Calculated properties

Formula & Case & Theory & Remark & Result \\
\hline
O_i in a-Ga-Zn-O (Ga:Zn = 1:5) & site optimized at q = 0 to a peroxide unit, with Zn neighbors 2.03, 2.04 and 2.06 Å from one O and 1.93 and 2.10 Å from the other & HISS & a learned potential made the glass; not checked against measurements, and a related check on crystals missed; a single hole may be bound too weakly; one site in one model & effective U of the defect -0.71 eV \\
fragmentation of adsorbed SiI$_{3}$OH into SiI$_{3}$ and OH adspecies on Si-terminated t-WSi$_{2}$(112) & - & harmonic transition-state theory on RPBE//rev-vdW-DF2 & a lower path, on which other bonds change too, may exist; only an estimate, as no saddle converged; further bonds break past the saddle; the reactant is unbound in this method, so this means little & log10 of the forward rate constant in s⁻¹ at 200 °C 7.4; log10 of the forward rate constant in s⁻¹ at 300 °C 8.3; log10 of the forward rate constant in s⁻¹ at 400 °C 8.9 \\
surface reaction Pt(CH$_{2}$)(CH$_{3}$)_ads → Pt(CH$_{3}$)_ads + CH$_{2}$_ads over Pt(111) & - & RPBE//rev-vdW-DF2 & this method puts whole depositions too far uphill & ΔE of reaction with adsorbates at infinite separation 0.43 eV \\
gas-phase reaction GeH3(NMe2) → GeH4 + MeN=CH2 & - & CCSD(T)//PBE0-D3(BJ) & not checked against measurements & enthalpy of activation, ΔH‡, at T = 298 K for one step 329.1 kJ mol⁻¹ \\
Ca-substituted perovskite SrTiO$_{3}$ (6 Ca on Sr sites per 8 formula units) & SG P42mc, 1 SQS cell, unstressed & r²SCAN+rVV10 & not checked against measurements & maximum atomic displacement of O relative to its ideal position 0.41 angstrom \\
clean Si(001)-2×1 & reaction Si3H8(g) → SiH(SiH3)2* + H* (dissociative adsorption) at neighbouring atoms of two dimers in one row (bare Ge and bare Ge), 2.36 nm² cell & r²SCAN+rVV10 & not checked against measurements; a state with two lone dangling bonds may have a lower, spin-polarized form & energy of reaction, from isolated reactants to product -1.96 eV \\
uncovered (110) face of molybdenum & adsorbed product of the step Cu(acac)2 → Cu(acac)* + acac*, adsorbed at a surface density of 0.89 × 10¹⁴ per cm² & r²SCAN on r²SCAN+rVV10 geometries & the product may have lower forms & surface work function in the presence of the adsorbate 3.22 eV \\
HfO$_{2}$:Gd (Pca2₁, 6.25% cation-site substitution, 1.56% of O sites vacant for charge balance) & biaxially strained (-3%) (111) film, one Hf$_{30}$Gd$_{2}$O$_{63}$ special quasi-random supercell, monodomain state, direction 1 the long axis and direction 3 the polar axis, with P measured from fluorite & r²SCAN+rVV10 & not checked against measurements & stiffness matrix element C11 440 GPa; stiffness matrix element C22 412 GPa; stiffness matrix element C33 396 GPa; stiffness matrix element C23 142 GPa; stiffness matrix element C13 154 GPa; stiffness matrix element C12 191 GPa \\
polar orthorhombic (Pca21) HfO2 with uncompensated vacancies on 3.12% of the O sites & stress-free, Hf32O62 cell, lowest unconstrained path found for polarization reversal in 32 formula units & LDA & not checked against measurements; may be too low; a path that begins at a vacancy wasn't tried & ferroelectric switching barrier 57.5 meV per formula unit \\
gaseous TiCl4(AsH3) & name: (arsine)tetrachlorotitanium & ωB97M-V//ωB97X-D3(BJ) & - & Ti 3d component of the MO hosting the attached electron after geometry relaxation of the anion 75 %; Cl 3p component of the MO hosting the attached electron after geometry relaxation of the anion 17 %; contribution from outside the free atoms' occupied shells to the extra electron's orbital in the optimised anion 8 %; RMS radius of the excess-electron orbital in the relaxed anion 1.3 angstrom \\
amorphous In-Ga-Zn oxide (In:Ga:Zn = 10:1:1) & O atom (bonded to 3 In and 1 Zn; 3.79 Å from the defect) at an O vacancy holding two H (charge +2; as one H on metal and a hydroxyl; the missing O was bonded to 4 In; nearest metals In at 2.1 Å, In at 2.2 Å, In at 2.3 Å, In at 2.3 Å and In at 3.4 Å) & HSE06 on r²SCAN geometries & such values missed their lab check; a learned potential made the glass & ¹⁷O quadrupolar coupling constant C_Q -2.32 MHz \\
H interstitial in 5:1:6 (In:Ga:Zn) amorphous In-Ga-Zn oxide & Fermi energy at E$_{C}$, chemical potential set by ½H$_{2}$ & r²SCAN & a learned potential made the glass; the activation energy is too high, to judge by measurements & standard deviation over samples of the minimum E$_{form}$ plus long-range migration barrier, charge state +1 0.11 eV \\